DFT results

compound & case & functional & remark & result \\
\hline
InGaZnO$_4$ (amorphous) & reaction Ga-O + H2 → Ga-H + H-O of one molecule with one Ga-O bond, one bond selected for low product energy, r = 1.84 Å, CN(attacked Ga) = 4 O, CN(leaving O) = 2 Ga + 1 Zn, angles to the bond at the leaving atom 89° and 96° & transition-state theory on r2SCAN+rVV10 & not checked against measurements; a learned potential made the glass; may be several orders of magnitude too high; the search is unsure in glasses with a metal; reducing the cations instead may be far more favourable; leaves out any barrier to the bond's final parting; no tunnelling or back reaction & log₁₀ k (k in s⁻¹, from the reactant complex, 25 °C) 3.3; log10 of the rate in s⁻¹, normalized per bond, at the equilibrium gas loading for 1 bar and 25 °C -20.7 \\
H diffusion toward the bulk at the Al-terminated Al$_3$Ti(110) surface & 1.4 H atoms per nm², from the lowest-energy site up to 2.15 Å below the surface to the lowest-energy site 2.15–4.3 Å below it, without tunneling & BEEF-vdW + harmonic transition-state theory on rescaled rev-vdW-DF2 geometries and vibrations & not checked against measurements & log10 of the rate coefficient in 1/s at 200 °C 10.9; log10 of the rate coefficient in 1/s at 300 °C 11.3; log10 of the rate coefficient in 1/s at 400 °C 11.6 \\
HfSiO$_4$ (amorphous) & reaction Hf-O + H2 → Hf-H + H-O of one molecule with one Hf-O bond, attack at Hf 7-fold coordinated by O, leaving O 2-fold coordinated by Hf with a 122° bond angle, one 1.94 Å bond chosen for low TS and product energies & transition-state theory on r2SCAN+rVV10 & not checked against measurements; a learned potential made the glass; other bonds change too; may be several orders of magnitude too high; the search is unsure in glasses with a metal; the attacked bond doesn't fully break; no tunnelling or back reaction & log₁₀ k (k in s⁻¹, from the reactant complex, 25 °C) 2.6; log10 of the rate in s⁻¹, normalized per bond, at the equilibrium gas loading for 1 bar and 25 °C -11.5 \\
gas-phase reaction CH3C(CH2)OH → CH3CCH + H2O & - & transition-state theory on r2SCAN-D4//PBE0-D3(BJ) with Lindemann falloff & the same calculation in ωB97M-V missed its lab check on main-group rates & log10 of the pressure-dependent rate constant in s⁻¹ at 300 °C and 100 Pa of N$_2$ -15.6 \\